We ran r²SCAN+rVV10 on polar orthorhombic (Pca21) HfO2 with Sc on 12.5% of the cation sites and compensating vacancies on 3.12% of the O sites (uniform cation-plane-crossing switching path through Pbcm (oxygen crosses), (111) film, ε_biax = +2%, one quasirandom Hf28Sc4O62 cell) and found that its average volume per cation in the transition-state structure is 33.43 Å3 and its calculated electronic band gap (at the transition state) is 4.07 eV.
When the reaction O-H* + Ta(NMe2)5 → O-Ta(NMe2)4* + HNMe2 (first ligand exchange) on hydroxylated monoclinic ZrO2(001) with 7.5 bridging OH/nm² (cell cross-section 1.07 nm² parallel to the surface) is calculated with HSE06-D3(BJ)//r²SCAN+rVV10 (remark: r2SCAN+rVV10 missed its lab check on barriers; crowded by its periodic images), the surface reaction barrier from the adsorbed reactant, E_act is 0.23 eV, the energy of the transition state above the separated reactants is -1.16 eV and the backward barrier from the adsorbed products is 0.68 eV.
When the H–H complex (H_i–H_i) in cubic zinc sulfide (charge 0, atom: S with 4 Zn at 2.32 to 2.37 Å, 2.8 Å from the defect) is calculated with PBEsol ΔSCF on r²SCAN geometries (remark: such values missed their lab check, which had only other elements), the EB(S 2p) − EB(S 2p, perfect crystal) is -0.09 eV.
We ran RPBE//rev-vdW-DF2 on the reaction Cu(hfac)(cod)(g) + 8 O3(g) + 5/2 H2(g) → Cu(s) + cod(g) + 5 CO2(g) + 8 O2(g) + 6 HF(g) (cod: 1,5-cyclooctadiene, hfac: hexafluoroacetylacetonate) (remark: this method missed its lab check, putting depositions too far uphill) and found that its electronic energy change of the reaction, ΔE is -32.23 eV, its ΔG_rxn (200 °C, each gas at 1 bar) is -38.11 eV, its ΔG_rxn (300 °C, each gas at 1 bar) is -39.40 eV and its ΔG_rxn (400 °C, each gas at 1 bar) is -40.66 eV.
We ran r²SCAN+rVV10 on rescaled r²SCAN geometries on a B interstitial defect (B_i) in vanadium (#229) (B2H6 and H2 partial pressures of 1 bar each, compound formation neglected) (remark: the same calculation in r2SCAN missed its lab check on heats of solution; run without spin, though r2SCAN would give the crystal moments; beyond the dilute limit, so only a formal value) and found that its log10 of the boron solubility (atoms per host atom) at 100 °C is 7.0, its log10 of the boron solubility (atoms per host atom) at 400 °C is 6.4 and its log10 of the boron solubility (atoms per host atom) at 800 °C is 6.2.
When In2O3 (cubic, Ia-3) with 4.17% S occupancy of the O sublattice (1.9×10²¹ cm⁻³) (without spin-orbit coupling, periodic arrangement of neutral dopant atoms, undoped bulk r2SCAN cell dimensions) is calculated with r2SCAN (remark: not checked against measurements), the energy shift upon doping of the lowest component of the split valence band maximum is -0.148 eV, the spectral weight of the lowest VBM-derived level is 14 %, the change in energy with doping of the next-to-lowest level arising from valence band edge splitting is -0.010 eV, the VBM spectral weight (second split component from the bottom) is 68 %, the energy shift with doping of the third-lowest level split from the valence band edge is 0.410 eV and the third-lowest split VB-edge level spectral weight is 10 %.
We ran LAK on r²SCAN geometries on an O atom (bonded to 3 Ga; to 2 Ga without the defect; 2.85 Å from the defect) at interstitial H (charge -1; as a hydroxyl; nearest metals Ga at 2.4 Å, Ga at 2.6 Å, Ga at 2.7 Å, Zn at 3.0 Å and Ga at 3.2 Å) in amorphous Ga-Zn oxide (Ga:Zn = 5:1) (remark: such values missed their lab check; a learned potential made the glass; metals trap two of the electrons) and found that its oxygen-17 quadrupolar coupling C_Q is 5.03 MHz.
When the reaction AsH3(g) + CH3* → AsH2* + CH4(g) (exchange with a surface group; the molecule's H atom bonds to the surface group's C atom, and the rest of the molecule stays on the surface) at a surface In atom on otherwise adsorbate-free InP(110) surface (next to an H-covered P atom, in-plane cell area 1.47 nm²) is calculated with HSE06-D3(BJ)//r²SCAN+rVV10 (remark: not checked against measurements), the surface reaction barrier from the adsorbed reactant, E_act is 0.92 eV, the energy of the transition state above the separated reactants is 0.05 eV and the backward barrier from the adsorbed products is 1.57 eV.
We ran TASK on an S vacancy with 2 H atoms added near the interface between amorphous SiO2 and monolayer MoS2 (1.5 Å from interface 1, on the MoS2 monolayer side) (remark: one site in one model; shallow levels aren't counted) and found that its stable charge state with the Fermi level at the VBM of monolayer MoS2 is 2 e and its stable charge state with the Fermi level at the conduction band minimum of monolayer MoS2 is -1 e.
When SiH3Cl* scission to SiH3* + Cl* over Ni-terminated δ-phase Ni2Si (100) (lattice axes b < a < c) carrying 5.7 preadsorbed CO per nm² (1.05 nm² of surface per periodic cell) is calculated with RPBE//rev-vdW-DF2 (remark: not checked against measurements; the layer rearranges into a higher form than its reference, and a lower one may exist; it may split as it lands), the energy of reaction with all species adsorbed separately is 0.26 eV.
We ran r2SCAN on Si dangling-bond defect of the Si_2O≡Si type near the interface of HfSiO4 on Si(001) (0.7 Å into the Si from interface 1, the upper (001) face of Si against HfSiO4, total charge 0, reaction: Si• + H2O → Si-OH + H) (remark: one path at one site in one model; the start was held apart, and is no minimum; the released atom ends up bonded, not free; the path dips below its start; not checked against measurements) and found that its initial-state energy, EIS, with the lone neutral dangling bond and H2O in the gas phase as the energy zero is 0.00 eV.
When an O atom (bonded to 2 Ga and 1 Zn; 3.03 Å from the defect) at interstitial H (charge -1; as H on metal; nearest metals Zn at 1.7 Å, Zn at 2.0 Å, In at 2.4 Å, In at 2.8 Å and Ga at 3.6 Å) in a-InGaZnO (In:Ga:Zn = 2:3:1) is calculated with r2SCAN (remark: not checked against measurements; a learned potential made the glass; usually not the lowest form at this charge; includes a lasting rearrangement of the glass; without the cell's charged background, about 0.2 eV higher per unit of positive charge; with the core hole its sign may differ), the initial-state O 1s core-level binding energy shift relative to the O average in the defect-free film is -0.02 eV and the O 1s binding energy shift in the initial-state approximation, relative to the same atom without the defect is -0.03 eV.